According to r2SCAN, Mg2CuAl3 (R-3m) has a width of the spectral range with hyperbolic behavior of 0.00 eV, a CIELAB chroma of 2, a perceptual lightness L* of 90, an a* (+ red, − green) of 0.00, a b* of -2 and a lowest of the three principal plasma energies of 5.58 eV.
According to r2SCAN, tetragonal titanium aluminum carbide TiAl3C (P4/mmm, no. 123) has a width of the spectral range with hyperbolic behavior of 0.00 eV, a CIELAB chroma of 3, a perceptual lightness L* of 90, an a* (+ red, − green) of -2, a b* of 3 and a lowest of the three principal plasma energies of 5.57 eV.
According to r2SCAN, trigonal Cd3Si8C8 (P-3m1, no. 164) has a width of the spectral range with hyperbolic behavior of 0.34 eV, a CIELAB chroma of 35, a perceptual lightness L* of 80, an a* (+ red, − green) of 1, a b* of 35 and a lowest of the three principal plasma energies of 0.00 eV.
At the r2SCAN level, hexagonal niobium carbide NbC (P63/mmc, no. 194) shows a width of the spectral range with hyperbolic behavior of 0.00 eV, a CIELAB chroma of 1, a perceptual lightness L* of 74, an a* (+ red, − green) of 0.00, a b* of -1 and a lowest of the three principal plasma energies of 4.04 eV.